{"compound": "cyclic surface species [C(C(C)2)CCC(CH3)(O)CHCH] on Ru(10-11)", "method": "optB88-vdW//rev-vdW-DF2", "remark": "the same calculation in rev-vdW-DF2 missed its lab check", "formation energy (against CH4(g), H2O(g) and H2(g)) [eV]": 10.63}
{"compound": "SiBr(CH3)2/Mo(110) adsorption system", "method": "optB88-vdW//rev-vdW-DF2", "remark": "the same calculation in rev-vdW-DF2 missed its lab check; some starts fell apart, so it may be short-lived", "formation energy (against CH4(g), SiH4(g), HBr(g) and H2(g)) [eV]": -0.22}
{"compound": "interstitial Cl in amorphous InGaZnO4 of low density (5.24 g/cm³)", "system": "at a site where it rests at charge -1 as a chloride ion, with Cl bonded to Zn at 2.37 Å, Zn at 2.53 Å, Fermi level at the conduction band minimum, against ½Cl2", "method": "DD-PBE0", "remark": "a learned potential made the glass; not checked against measurements; one site in one model", "formation energy (charge -1) [eV]": -2.57}
{"compound": "adsorbed C2 on Si–Ti-terminated C54-TiSi2(131) (lattice constants ordered a < b < c)", "method": "optB88-vdW//rev-vdW-DF2", "remark": "the same calculation in rev-vdW-DF2 missed its lab check", "formation energy (against CH4(g) and H2(g)) [eV]": 2.84}
{"compound": "atomic H adsorbed on Rh(111) precovered with 7.0 SiCl per nm²", "system": "1.01 nm² cell", "method": "RPBE//rev-vdW-DF2", "remark": "the same calculation in rev-vdW-DF2 missed its lab check on clean surfaces", "formation energy (against H2(g)) [eV]": -0.23, "change in adsorption energy from the clean surface (positive if weaker) [eV]": 0.14}
{"compound": "the W vacancy on bcc W(111)", "system": "ideal cut", "method": "r²SCAN", "remark": "not checked against measurements; this ideal face wouldn't be stable in equilibrium", "formation energy (against the bulk) [eV]": 0.76}
{"compound": "cyclo[CH2CH2CHCHCH] adsorbed on Ru/Si-terminated CsCl-type RuSi(110)", "method": "rev-vdW-DF2", "remark": "this method missed its lab check", "formation energy (against CH4(g) and H2(g)) [eV]": 4.37}
{"compound": "Ir(C2H4)/Ir(211) adsorption system", "method": "rev-vdW-DF2", "remark": "this method missed its lab check", "formation energy (against Ir(s), CH4(g) and H2(g)) [eV]": 0.81}
{"compound": "CHOH(ads) on RhAl(110) with Al/Rh termination", "method": "optB88-vdW//rev-vdW-DF2", "remark": "the same calculation in rev-vdW-DF2 missed its lab check", "formation energy (against CH4(g), H2O(g) and H2(g)) [eV]": 1.63}
{"compound": "vacant W site in amorphous W50Si20N30", "system": "mean over sites", "method": "RPBE on r2SCAN geometries", "remark": "not checked against measurements; a learned potential made the glass; sites were chosen for an easy hop of the host's atom", "formation energy (against bulk W) [eV]": 1.11}
{"compound": "CCC on the Si-terminated (110) surface of Mo5Si3", "method": "r2SCAN+rVV10//rev-vdW-DF2", "remark": "the same calculation in rev-vdW-DF2 missed its lab check", "formation energy (against CH4(g) and H2(g)) [eV]": 5.53}
{"compound": "one N atom replacing one O atom in amorphous Ga-Zn oxide (Ga:Zn atomic ratio 1:2)", "system": "at an O site originally bonded to Ga at 1.82 Å, Zn at 1.92 Å, Zn at 1.99 Å, Fermi level at the conduction band minimum, against ½N2 and ½O2", "method": "r²SCAN", "remark": "a learned potential made the glass; not checked against measurements, and a related check on crystals missed; one site in one model", "formation energy (charge -1) [eV]": 3.80}